Simulation summary

TiHNCl on the mixed nitrogen/titanium-terminated TiN (100) surface was studied in rev-vdW-DF2, where its Ti-H bond length within the adsorbate equals 1.87 Å and its Ti-N bond length within the adsorbate equals 1.72 Å.
Within rev-vdW-DF2, Ti(C2H4)I3 adsorbed on the Al-terminated Al3Ti(110) surface (remark: some starts fell apart, so it may be short-lived) is found to have a Ti-H bond length within the adsorbate of 2.12 Å and a longest Ti-I bond length within the adsorbate of 2.93 Å.
Ti(CH3)2Cp adsorbed on Si/Ti-terminated C54-TiSi2(131) (axes a < b < c) was studied in rev-vdW-DF2, where its Ti-H bond length within the adsorbate equals 2.08 Å and its longest C-C bond length within the adsorbate equals 1.44 Å.